Li₄La₃SbO₈ [I4mm] by SevenNet-0 (machine-learned potential) (remark: doubtful: the cell and its end members may not have kept one structure) -> formation energy referenced to the P4/nmm phases of LiLaO₂ and LiSbO₂ 13.04 meV atom⁻¹